Calculated properties

harmonic transition-state theory on r2SCAN+rVV10//rev-vdW-DF2 run on the reaction MoO2F2* → MoO2F* + F* on Mo(110) precovered with 10.7 F per nm², 1.12 nm² cell (remark: the same calculation in rev-vdW-DF2 missed its lab check on clean surfaces' barriers; the layer rearranges into a higher form than its reference, and a lower one may exist; the layer has a lower arrangement that the search missed; the saddle has no imaginary mode on a rigid slab; an earlier saddle may be higher; may be too fast, as any rise to the separated fragments isn't counted) finished: log10(k1/s⁻¹), forward step, T = 200 °C = 12.9, log10(k1/s⁻¹), forward step, T = 300 °C = 12.8, log10(k1/s⁻¹), forward step, T = 400 °C = 12.8